First-principles data

PBE0-D3(BJ) gives the gas-phase reaction GaMe3(CO) → GaMe3 + CO a Ga-C distance to the leaving ligand in the reactant of 2.413 Å, a total Wiberg-Mayer bond order to the leaving ligand of 0.38, a relaxed force constant of the bond that breaks of 10 N/m, a Bader charge on the leaving ligand in the reactant of 0.02 e and an electronic dissociation energy to unrelaxed fragments of 27 kJ/mol.
PBE0-D3(BJ) predicts that the gas-phase reaction GaMe2(iPr) → GaMe2 + iPr has a Ga-C distance to the leaving ligand in the reactant of 1.983 Å, a total Wiberg-Mayer bond order to the leaving ligand of 0.83, a relaxed force constant of the bond that breaks of 211 N/m, a Bader charge on the leaving ligand in the reactant of -0.42 e and an electronic dissociation energy to unrelaxed fragments of 315 kJ/mol.
PBE0-D3(BJ) predicts that the gas-phase reaction GaMe2I → GaMeI + Me has a Ga-C distance to the leaving ligand in the reactant of 1.946 Å, a total Wiberg-Mayer bond order to the leaving ligand of 0.89, a relaxed force constant of the bond that breaks of 239 N/m, a Bader charge on the leaving ligand in the reactant of -0.37 e and an electronic dissociation energy to unrelaxed fragments of 345 kJ/mol.
PBE0-D3(BJ) gives the gas-phase reaction Ga(iPr)Cl2 → GaCl2 + iPr a Ga-C distance to the leaving ligand in the reactant of 1.958 Å, a total Wiberg-Mayer bond order to the leaving ligand of 0.85, a relaxed force constant of the bond that breaks of 221 N/m, a Bader charge on the leaving ligand in the reactant of -0.26 e and an electronic dissociation energy to unrelaxed fragments of 312 kJ/mol.